DFT results

Crystal; Space group; Theory; Result
Ca2Rh4Sn3; Cmce; r²SCAN; mean atomic volume 19.7 Å^3/atom
Y4CuGa; C2/c; r²SCAN; "(ρλ)_max (worst transport axis) 58.5 ×10⁻¹⁶ Ω m²; transport spin polarisation 1 %"
Co2Ir; Cmcm; r²SCAN; bulk modulus B 243 GPa
Cs2KScAt6; Fm-3m; r²SCAN+rVV10; electron band mass 2.60 m₀
HfGa2Al; I4/mmm; r²SCAN; "magnitude of e²qQ/h at the Ga site 20.8 MHz; highest Ga NQR frequency 10.4 MHz; electric field gradient V_zz at Al 4.10 ×10²¹ V/m²; asymmetry parameter η of the Al EFG tensor 0.00; magnitude of e²qQ/h at the Al site 14.5 MHz; highest Al NQR frequency 4.36 MHz"
SrIrCu2; R3m; r²SCAN; "volume-normalised absorption cross-section of a small spherical particle in water over 400–700 nm 15 μm²/μm³; volume-normalised absorption cross-section of a small spherical particle in water over 700–1350 nm 5.0 μm²/μm³"
Sr2MgPt4Sn3; P-4m2; r²SCAN; "reflection dip wavelength λ_dip 610 nm; reflectance at the dip 53 %"
PbZrO3; R-3; HSE06; "calculated smallest valence-to-conduction band separation at the same k-point 4.64 eV; calculated band-gap energy (incl. SOC) 3.63 eV; calculated minimum direct band gap with spin-orbit coupling 3.96 eV"
Tl3Mn2VF9; P-3m1; r²SCAN+U; "size of the spin moment per manganese atom with spin-orbit interaction included 4.26 Bohr magnetons; size of the spin moment per vanadium atom with spin-orbit interaction included 2.28 Bohr magnetons; net μ_spin (SOC) 3.00 μB per formula unit"
Ni2CoGe; I4/mmm; r²SCAN; site-resolved magnetic moment (Co) 1.75 Bohr magnetons
Cs2ThBr6; Fm-3m; r²SCAN+rVV10; calculated minimum direct band gap with spin-orbit coupling 4.33 eV
Na2TlAcBr6; R3; r²SCAN+rVV10; calculated minimum direct band gap with spin-orbit coupling 4.07 eV
C8H14B2F8N2; P21/c; r²SCAN+rVV10; "carbon 2p occupation number per atom 2.9; occupied C 2p band centre relative to the VBM -3.44 eV; hydrogen 1s occupation number per atom 0.7; occupied H 1s band centre relative to the VBM -3.80 eV; boron 2p occupation number per atom 0.8; occupied B 2p band centre relative to the VBM -4.41 eV"
AgMnVO4; Pnma; r²SCAN+U; "avg. Bader vol. (Ag) 17.5 Å3; avg. Bader vol. (Mn) 10.1 Å3; avg. Bader vol. (V) 7.3 Å3; avg. Bader vol. (O) 13.2 Å3"
SrHgTi2O6; C2/c; r²SCAN; "energy above the ground-state hull 63 meV per atom; cohesion energy 5.61 eV atom⁻¹; density 5.20 g/cm3; formation energy with SOC -2.743 eV atom⁻¹"
C8H22Al2F2N2O8P2; P-1; r²SCAN+rVV10; VB1–VB2 splitting 0.01 eV